With r2SCAN ΔSCF on r2SCAN+rVV10 geometries, we obtain for a Si atom (in C3H9Si; bonded to 3 C, and to Si of the surface) of the adsorbed product of the step Si-H* + SiMe3(NMe2) → Si-SiMe3* + HNMe2 on Si(110), with one H on each top Si atom (coverage 0.80 per nm²) (remark: its lab check passed, but had no case like this; the product may have lower forms) a Si 2p3/2 binding energy (referenced to the vacuum level of the adsorbate-free surface, calibrated to one measured line) of 104.56 eV, a Si 2p3/2 core-level shift with respect to the substrate line of 0.68 eV, a Si 2p3/2 CLS in the initial-state approximation, relative to the substrate peak of -0.31 eV and a ΔBE_final(Si 2p3/2) vs. substrate peak of 0.99 eV. Calculations on a surface Si atom (bonded to O and 2 C, and to F of the adsorbate; 1.4 Å below the adsorbate-free surface's top heavy atom; one of 2 alike) beside reacted ClF3 (split into CH3Cl (with CH3 from the slab, with no bond to the surface), CH3F (with CH3 from the slab, with no bond to the surface) and 2 × F (on Si)) on trimethylsilylated α-cristobalite SiO₂(101) (2.4 OSiMe3/nm², 2.4 OH/nm²) (adsorbate coverage of 0.61 per nm²) with r2SCAN ΔSCF on r2SCAN+rVV10 geometries (remark: its lab check passed, but had no case like this; one of several forms of this termination; other products may be lower) yield a Si 2p3/2 binding energy (referenced to the vacuum level of the adsorbate-free surface, calibrated to one measured line) of 106.86 eV, a Si 2p3/2 core-level shift with respect to the substrate line of -0.98 eV, a Si 2p3/2 CLS in the initial-state approximation, relative to the substrate peak of -0.99 eV and a ΔBE_final(Si 2p3/2) vs. substrate peak of 0.01 eV.